Simulation summary

TaFeSr2O6 (P4/mmm), +3% biaxial strain in the (001) plane by r²SCAN -> ε_zz (z normal to the (001) plane) -2.037 %